Computed values

Q: What does r2SCAN+rVV10 give for SiH2(NHtBu)2 adsorbed on bare Cu2O(111) (non-dissociative adsorption, θ = 0.81 nm⁻²) (remark: at best metastable, as a reacted form is lower in r2SCAN+rVV10)?
A: The shortest N-Cu bond length between adsorbate and surface is 2.00 Å, the smallest H-acceptor separation among adsorbate-donated N-H···O hydrogen bonds is 1.86 Å, the largest Si-N bond length change upon adsorption is 0.078 Å, the largest C-N bond length change upon adsorption is 0.059 Å and the largest N-H bond length change upon adsorption is 0.018 Å.